[GGA-PBEsol] Ir₃Pt₂Ag in Cm, No. 8: mean distance from the Ir site to its 12 nearest neighbours = 2.742 Å
[GGA-PBEsol] Co2Ag2Ir3 in Cm: mean distance from the Ir site to its 12 nearest neighbours = 2.708 Å